DFT results

Task: estimate the r2SCAN+rVV10 with HSE06 band edges result for Pm on the vanadium site (Pm_V) in V2O3(SeO3)2 (space group P21/c, monoclinic) (Wyckoff site 4e at 0.39, 0.13, 0.63, growth conditions giving the lowest defect formation energy) (remark: further charges may be stable).
Answer: formation energy with the Fermi level at midgap 3.43 eV

Task: estimate the r2SCAN with HSE06 band edges result for Mo on the vanadium site (Mo_V) in gurimite (barium orthovanadate) (under the most favorable growth conditions for the defect).
Answer: formation energy with the Fermi level at midgap -1.13 eV

Q: What does r2SCAN with HSE06 band edges give for Y on the Ba site (Y_Ba) in Ba2NH (barium hydride nitride) (space group R-3m, rhombohedral) (under the most favorable growth conditions for the defect) (remark: further charges may be stable)?
A: The formation energy with the Fermi level at midgap is 0.35 eV.

Task: estimate the r2SCAN+rVV10 with HSE06 band edges result for Mn on In's site in InAl2As3 (space group Cc) (in the growth that favours it most).
Answer: formation energy with the Fermi level at midgap 0.64 eV